First-principles data

According to HSE, BeClF (Pna2₁, no. 33) has a computed energy band gap of 8.04 eV.
According to r²SCAN, Ca₄NH₅ (Immm, no. 71) has a cell volume per atom of 15.1 Å3/atom.
At the GGA-PBEsol level, ZrMnFe (Imma) shows a formation enthalpy of -0.23 eV atom⁻¹.
According to r²SCAN, LiNdO₂ (Cmcm, no. 63) has a formation enthalpy of -2.93 eV atom⁻¹.
According to r2SCAN+U, CoO (P4₂/mnm, no. 136) has a magnetic moment of 0.00 μB per atom.
According to r²SCAN, MoCoBe (Cmcm, no. 63) has a bulk elastic modulus of 221 GPa.
According to r²SCAN, Li₃Ga₂H₈(BH₄) (P2/c, no. 13) has a magnetic moment of 0.00 μB per atom.
At the DD-r2SCANH level, KSi2BO6 (R3) shows a lowest direct band-to-band transition energy minus band gap in DD-r2SCANH of 0.04 eV.
At the r2SCAN+D4 level, (PH₃S)(PH₃Se) (P1̄, no. 2) shows a magnetic moment of 0.00 μB per atom.
According to HSE, Pa2O3Cl4 (C2/m) has an Eg (HSE06) of 4.18 eV.
At the r²SCAN level, Mn2O(CN2) (C2) shows a magnetic moment of 0.00 μB per atom.
At the GGA-PBE level, ZrV₄N₅ (R3̄m, no. 166) (non-spin-polarized) shows a formation enthalpy of -1.06 eV atom⁻¹.